Computed values

Measurements on AlAs (cubic, F-43m) at ambient pressure find a = 5.661 Å (300 K). Measurements on AlAs (zincblende, F-43m) at ambient pressure find a density of 3.7 g/cm³ (298 K).
Q: What does PBEsol give for AlAs (4 GPa)?
A: The cell parameter a is 5.586 angstrom, the D_calc is 3.883 g/cm³, the average nearest-neighbor distance is 2.419 angstrom, the distance from aluminum to the closest atom in its first coordination shell is 2.419 angstrom, the first-shell Al bond distance (max.) is 2.419 angstrom and the (V − V0)/V0 is -4.853 %.

In experiments on AgBr (cubic, Fm-3m) at ambient pressure, the density is 6.44 g/cm³. In experiments on AgBr (sodium chloride structure, Fm-3m) at ambient pressure, a = 5.77 Å (298 K).
Task: estimate the PBEsol result for B1 AgBr (2 GPa).
Answer: cell parameter a 5.609 angstrom, D_calc 7.069 g/cm³, average nearest-neighbor distance 2.804 angstrom, distance from bromine to the closest atom in its first coordination shell 2.804 angstrom, first-shell Br bond distance (max.) 2.804 angstrom and (V − V0)/V0 -3.361 %

As measured, AsNb (I41md) has a = 3.452, c = 11.68 Å (AsNb type) and a density of 7.93 g/cm³ (tetragonal).
Task: estimate the PBEsol result for AsNb in I41md, no. 109.
Answer: cell parameter a 3.440 angstrom, c-axis length 11.60 angstrom, D_calc 8.124 g/cm³, average nearest-neighbor distance 2.603 angstrom, distance from arsenic to the closest atom in its first coordination shell 2.603 angstrom and first-shell As bond distance (max.) 2.609 angstrom

Experimentally, F2Sr (C1 (fluorite or antifluorite type), Fm-3m) at ambient pressure has a = 5.782 Å. Experimentally, F2Sr (fluorite, Fm-3m) at ambient pressure has a density of 4.24 g/cm³.
Task: estimate the PBEsol result for cubic F2Sr in Fm-3m, no. 225 (10 GPa).
Answer: cell parameter a 5.551 angstrom, D_calc 4.879 g/cm³, average nearest-neighbor distance 2.403 angstrom, distance from fluorine to the closest atom in its first coordination shell 2.403 angstrom, first-shell F bond distance (max.) 2.403 angstrom and (V − V0)/V0 -10.09 %

In the lab, CdS (greenockite, P63mc) at ambient pressure shows a density of 4.9 g/cm³ (298 K). In the lab, CdS (hexagonal, P63mc) at ambient pressure shows a = 4.135, c = 6.749 Å.
Task: estimate the PBEsol result for wurtzite CdS in P63mc, no. 186 (4 GPa).
Answer: cell parameter a 4.050 angstrom, c-axis length 6.601 angstrom, D_calc 5.117 g/cm³, average nearest-neighbor distance 2.478 angstrom, distance from cadmium to the closest atom in its first coordination shell 2.478 angstrom and first-shell Cd bond distance (max.) 2.481 angstrom

As measured, SeZn (F-43m) at ambient pressure has a density of 5.265 g/cm³ (CVD). As measured, SeZn (zinc blende, F-43m) at ambient pressure has a = 5.667 Å (300 K).
Q: What does PBEsol give for SeZn (1.5 GPa)?
A: The cell parameter a is 5.598 angstrom, the D_calc is 5.466 g/cm³, the average nearest-neighbor distance is 2.424 angstrom, the distance from zinc to the closest atom in its first coordination shell is 2.424 angstrom, the first-shell Zn bond distance (max.) is 2.424 angstrom and the (V − V0)/V0 is -2.131 %.

In the lab, unstrained InN (P63mc) shows a density of 6.81 g/cm³ (298 K). In the lab, unstrained InN (hexagonal, P63mc) shows a = 3.533, c = 5.693 Å.
Q: What does PBEsol give for InN ((0001) in-plane biaxial strain of -2.4%)?
A: The cell parameter a is 3.456 angstrom, the c-axis length is 5.828 angstrom, the D_calc is 7.099 g/cm³, the average nearest-neighbor distance is 2.135 angstrom, the distance from indium to the closest atom in its first coordination shell is 2.135 angstrom and the first-shell In bond distance (max.) is 2.153 angstrom.

As measured, BN (cubic, F-43m) at ambient pressure has a = 3.62 Å and a density of 3.48 g/cm³ (theoretical full density).
Task: estimate the PBEsol result for BN in F-43m (at 4 GPa).
Answer: cell parameter a 3.595 angstrom, D_calc 3.547 g/cm³, average nearest-neighbor distance 1.557 angstrom, distance from boron to the closest atom in its first coordination shell 1.557 angstrom, first-shell B bond distance (max.) 1.557 angstrom and (V − V0)/V0 -1.014 %